DFT results

The point defect S_Se (site 6 of 7) in Hf3Zr2Se7Te3 (space group P3m1) (1/21 substitution) was studied in r2SCAN+D3(BJ), where its energy of substitution equals -0.5 eV. Within DFT-LDA, the point defect Ga_Al (next to 3 Ag, 5 Al and 5 Cu) in AgCu2Al5 (space group Cm) (1/15 substitution) (remark: doubtful: it includes the strain energy of another functional's geometry) is found to have an energy of substitution of 0.3 eV. Within hybrid DFT (HSE06), the point defect F_O (next to 1 Zn) in Sr2CoZnO2Se2 (space group Cm) (1/8 substitution) (remark: doubtful: it includes the strain energy of another functional's geometry) is found to have an energy of substitution of 0.0 eV. Within DFT (PBEsol), the point defect Si_Al in L21 TiCu2Al (1/8 substitution) is found to have an energy of substitution of 0.4 eV.